Benchmark for C-type Pm2O3

Density. Calculations give 6.74 g/cm³ with r2SCAN+rVV10 and 6.68 g/cm³ with DFT (r2SCAN). Measurements give 6.85 g/cm³ (C-form (cubic)) and 6.765 g/cm³ (cubic).